First-principles data

Formula	Case	Method	Remark	Result
amorphous form of InGaZnO₄	In atom (neighbours O at 2.04, 2.14, 2.19 and 2.19 Å; nearest metal Zn at 3.13 Å; 1.96 Å from the defect) with the most spin in its sphere at an O vacancy (charge +1; the missing O was bonded to 3 In and 1 Zn; nearest metals Zn at 1.8 Å, In at 2.0 Å, In at 2.3 Å, In at 2.5 Å and Ga at 3.6 Å)	r2SCAN	not checked against measurements; a learned potential made the glass; this method's Ga and In couplings were 30 to 70% too small in two measured radicals; the isotropic part lacks core polarization; this form is never the stable one in HSE06	isotropic ¹¹⁵In HFCC 1057 MHz; principal hyperfine parameter A_ii of ¹¹⁵In (smallest in magnitude) 1010 MHz; principal ¹¹⁵In hyperfine coupling constant of intermediate magnitude 1015 MHz; principal value of A(¹¹⁵In) with the largest magnitude 1146 MHz
clean W(110) surface	tricarbonyl(cycloheptatriene)molybdenum adsorbed on a full inhibitor layer of (dimethylamino)trimethylsilane (bound by SiMe3(NMe2) → SiC5H14N* + ½ H2; 2.0 per nm²), less one molecule per cell,, slab cell with a surface area of 1.48 nm²	r2SCAN+rVV10	the adsorbed molecule has taken so much charge that it has all but reacted	closest approach of the molecule's C to any surface W atom 2.04 angstrom; z(Mo, precursor) − z(top heavy atom, undisturbed layer) -2.5 angstrom; net Bader charge on the adsorbed molecule -3.29 e
bare (0001) surface of α-Al₂O₃	N atom (bonded to C and W) of intact adsorbed W(NtBu)2(NMe2)2, 0.73 nm⁻² coverage	r2SCAN on r2SCAN+rVV10 geometries	less sure, as electrons probably drifted into a level that the hole pulls down	Bader charge on N in the core-hole state, including the charge of the hole -1.03 e; ΔN_Bader of the adsorbate (core-hole state minus ground state, overestimates charge transfer) 0.28
freestanding (001)-oriented Hf₀.₅Zr₀.₅O₂ thin film 6 cation layers thick, cut from the ferroelectric orthorhombic Pca2_1 phase	polar axis: c, cation order: alternating Hf/Zr planes, HF uptake per face: 2 per 26 Å² cell, face labels: by as-cut polarization	one-shot HSE06 on r2SCAN+rVV10 orbitals and geometries	not checked against measurements	E(parent bulk) − E(monoclinic P21/c bulk) 66.7 meV per cation